crystal & symmetry & system & functional & remark & highest phonon wavenumber at q = 0 (without LO–TO splitting) [1/cm] \\
\hline
Al2CO & P-4m2 & -2% biaxial strain in the (001) plane & r2SCAN & without LO-TO splitting & 835 \\
CrNbO6Sr2 & C2/m, no. 12 & ε = +3% along [010], all other strain components zero & r2SCAN & not the ground state; without LO-TO splitting & 802 \\
CuGe2MnSc & I-4m2, no. 119 & same cell size and shape as YCuMnGe2 & PET-OMat-S (machine-learned potential) & without LO-TO splitting & 256 \\
CoMnTa4 & I422, no. 97 & - & PET-OMat-S (machine-learned potential) & without LO-TO splitting & 285 \\
Na2O2Zn & I4/mmm, no. 139 & - & LDA & without LO-TO splitting & 781 \\
BiLaO6Ti & P312, no. 149 & - & MACE-MPA-0 (machine-learned potential) & without LO-TO splitting & 610 \\
AsGeK & R3m, no. 160 & - & SG4 & without LO-TO splitting & 264 \\
CsLuO2 & P63/mmc, no. 194 & - & r2SCAN & without LO-TO splitting & 485 \\